Calculated properties

formula	symmetry	functional	result
AlS	C2/m	HSE06	calculated minimum vertical gap between the valence and conduction bands 2.50 eV
ZrNbFeCoSnTe	R3m	r2SCAN+rVV10	calculated minimum vertical gap between the valence and conduction bands 1.33 eV
Cs5SnP3	P21/c	HSE06	calculated minimum vertical gap between the valence and conduction bands 1.65 eV; calculated energy gap including spin-orbit interaction 1.56 eV
K3In3Si20	Pm-3n	HSE06	calculated minimum vertical gap between the valence and conduction bands 1.13 eV